First-principles data

r²SCAN run on low-density amorphous InGaZnO4 (4.75 g/cm³), O atom (bonded to 1 In and 3 Ga; to 1 In and 2 Ga without the defect; 2.75 Å from the defect) at an O vacancy holding two H (charge 0; as two H on metals; the missing O was bonded to 2 In, 1 Ga and 1 Zn; nearest metals Zn at 2.0 Å, Ga at 2.4 Å, In at 2.5 Å, In at 2.5 Å and Ga at 3.3 Å) (remark: such values missed their lab check; a learned potential made the glass) finished: NQCC C_Q for ¹⁷O = 3.03 MHz, EFG tensor asymmetry = 0.21
HSE06 on r2SCAN geometries run on amorphous In-Ga-Zn-O (In:Ga:Zn = 1:1:2), O atom (bonded to 1 In and 3 Zn; 3.50 Å from the defect) at an O vacancy holding one H (charge -1; as H on metal; the missing O was bonded to 1 In, 1 Ga and 2 Zn; nearest metals Zn at 2.0 Å, Ga at 2.0 Å, In at 2.1 Å, Zn at 2.3 Å and Zn at 3.4 Å) (remark: such values missed their lab check; a learned potential made the glass; it may ionize in a larger cell; metals trap two of the electrons, and in HSE06 such forms are almost never as stable as charge +1) finished: NQCC C_Q for ¹⁷O = 1.55 MHz